Simulation summary

With rev-vdW-DF2, we obtain for HI adsorbed on Si-terminated NbSi2(10-12) precovered with 7.8 F per nm² (1.53 nm² cell) (remark: the surface itself rearranges; the layer rearranges into a lower form than its reference) a d_min(I–Nb), adsorbate I to surface Nb of 3.16 angstrom and a d_I–H of the adsorbed species of 1.64 angstrom.